Calculated properties

Task: estimate the rev-vdW-DF2 result for the sublimation Mn2(C4H14NSi2)4(s) → Mn2(C4H14NSi2)4(g) (C4H14NSi2 has SMILES C[SiH](C)[N-][SiH](C)C) (molecular crystal, space group P-1, Z = 1 in the primitive cell) (remark: this method missed its lab check on differences between like compounds; the crystal's bond lengths may be wrong, to judge by measurements; this functional's sublimation energies depend on the pseudopotentials).
Answer: ΔE_sub (static, no vibrations) 168.7 kJ mol⁻¹, subl. enthalpy (298 K, ΔE_static − 2RT approximation) 163.7 kJ mol⁻¹, intermolecular cohesive energy (molecules fixed in their crystal conformation) 182.6 kJ mol⁻¹ and monomer relaxation energy E(optimized) − E(crystal geometry) -13.9 kJ mol⁻¹

Task: estimate the LAK result for Al at the position of one Hf atom in amorphous HfO2 between Ru(0001) electrodes (N = 10.5×10¹³ cm⁻², a-HfO2 site coordinated to 7 O, 8.5 Å from the electrode's outermost plane at interface 1) (remark: one site in one model; the defect moves or rebonds away from this site).
Answer: charge state at the electrode Fermi level -1 e, Bader charge transfer from defect to electrode, in electrons gained by the electrode -0.40 and net Bader charge of the Al atom 2.58 e

Task: estimate the LDA on r²SCAN+rVV10 geometries result for a free-standing Hf0.5Zr0.5O2 slab (parent phase: monoclinic P21/c, orientation: (001), cation layers: 2) (alternating planes of hafnium and zirconium, lateral lattice allowed to relax, areas as originally cut, pristine surfaces) (remark: not checked against measurements; the film left that phase as it relaxed, and what it became depends on the search).
Answer: slab energy in excess of the bulk crystal divided by the total area of both surfaces 1.025 J/m2, energy measured from that of the bulk P21/c monoclinic structure 850.9 meV per cation and vacuum-level difference ΔE_vac between the two sides (absolute value) 0.00 eV

Q: What does transition-state theory on optB88-vdW//r²SCAN+rVV10 give for the reaction HfCp2Me2 → C12H15Hf* + H* (by C-H scission; HfCp2Me2 = bis(cyclopentadienyl)dimethylhafnium) on clean (0001) facet of Ru (A = 1.01 nm², P = 10 Pa) (remark: r2SCAN+rVV10 missed its lab check on sticking probabilities; a lower path may exist; with estimated vibrations)?
A: The lg(k/s⁻¹) for the reaction starting from the adsorbed state, 250 °C is 7.7.

Task: estimate the PBE0-D3(BJ)//ωB97X-D3(BJ) result for the gas-phase dissociative ionization e⁻ + SiCl(NHMe) → SiCl + NHMe⁺ (rearranged) + 2 e⁻ (remark: not checked against measurements).
Answer: 0 K thermochemical limit for the reaction 10.24 eV

Task: estimate the PBEsol ΔSCF on r²SCAN+rVV10 geometries result for a C atom (bonded to 3 H and C) of intact adsorbed SiMe3(OEt) on bare, unpassivated (100) TiN (θ = 0.86 nm⁻²) (remark: its lab check passed, but had no case like this; the hole is probably overscreened in this small cell).
Answer: C 1s XPS peak position on a Fermi-referenced binding-energy scale calibrated with one measured line 286.26 eV

Q: What does rev-vdW-DF2 give for an ordered monolayer of the alcohol C12H26O (R-OH → RO* + H*, R = dodecyl, H* on a surface anion) on bare monoclinic WO3(001) substrate (areal density 1.84 nm⁻², 1-molecule supercell) (remark: protons moved, so the layer isn't quite the equation's product)?
A: The total number of gauche linkages in the tails is 0 per cell, the avg. no. of bonds to substrate is 1 per molecule and the bond distance between the adsorbate O and the surface W is 2.31 Å.

Q: What does r2SCAN give for interstitial hydrogen (H_{i}) diffusion in sinoite (Si2N2O) (path: the lowest for long-range travel along one line, charge +1) (remark: a rival form or path lies close; not checked against measurements)?
A: The energy barrier to migration with the cell volume changed hydrostatically by -1.5% is 1.669 eV, the energy barrier to migration with the cell volume changed hydrostatically by +1.5% is 1.563 eV, the migration energy at -2% biaxial strain in the (001) plane is 1.750 eV, the migration energy at +2% biaxial strain in the (001) plane is 1.552 eV, the migration energy at -1% strain under uniaxial stress along [100] is 1.597 eV and the migration energy at +1% strain under uniaxial stress along [100] is 1.628 eV.